{"formula": "Y₃Mg₃RhAu₂", "sg": "P6̄2m, no. 189", "xc": "r²SCAN", "EFG tensor eigenvalue Vzz for Au [×10²¹ V/m²]": 7.18, "EFG asymmetry parameter η at the Au site": 0.00, "absolute value of the nuclear quadrupole coupling constant of gold [MHz]": 95.0, "highest pure quadrupole resonance frequency of gold [MHz]": 47.5}
{"formula": "Mg₄IrPt₃", "sg": "P4/mmm, no. 123", "xc": "r²SCAN", "EFG tensor eigenvalue Vzz for Ir [×10²¹ V/m²]": 1.36, "EFG asymmetry parameter η at the Ir site": 0.00}
{"formula": "YAuGa", "sg": "P-6m2", "xc": "r²SCAN", "EFG tensor eigenvalue Vzz for Au [×10²¹ V/m²]": 41.7, "EFG asymmetry parameter η at the Au site": 0.00, "absolute value of the nuclear quadrupole coupling constant of gold [MHz]": 552, "highest pure quadrupole resonance frequency of gold [MHz]": 276}
{"formula": "Ba₂NiIr", "sg": "R3m, no. 160", "xc": "r2SCAN+rVV10", "EFG tensor eigenvalue Vzz for Ir [×10²¹ V/m²]": 10.9, "EFG asymmetry parameter η at the Ir site": 0.00}
{"formula": "Ba2SrCu2HgO6", "sg": "P4/mmm", "xc": "r2SCAN+U", "EFG tensor eigenvalue Vzz for Hg [×10²¹ V/m²]": -78.9, "EFG asymmetry parameter η at the Hg site": 0.00, "absolute value of the nuclear quadrupole coupling constant of mercury [MHz]": 739, "highest pure quadrupole resonance frequency of mercury [MHz]": 369}
{"formula": "Ag₂AuSnSe₄", "sg": "I4̄2m, no. 121", "xc": "r2SCAN+rVV10", "EFG tensor eigenvalue Vzz for Au [×10²¹ V/m²]": 6.21, "EFG asymmetry parameter η at the Au site": 0.00, "absolute value of the nuclear quadrupole coupling constant of gold [MHz]": 82.1, "highest pure quadrupole resonance frequency of gold [MHz]": 41.1}
{"formula": "SrPt2Al2", "sg": "I4/mmm", "xc": "r²SCAN", "EFG tensor eigenvalue Vzz for Pt [×10²¹ V/m²]": -13.2, "EFG asymmetry parameter η at the Pt site": 0.00}
{"formula": "Ir₂InB₂", "sg": "I4/mmm, no. 139", "xc": "r²SCAN", "EFG tensor eigenvalue Vzz for Ir [×10²¹ V/m²]": -4.98, "EFG asymmetry parameter η at the Ir site": 0.00, "absolute value of the nuclear quadrupole coupling constant of iridium [MHz]": 98.2, "highest pure quadrupole resonance frequency of iridium [MHz]": 49.1}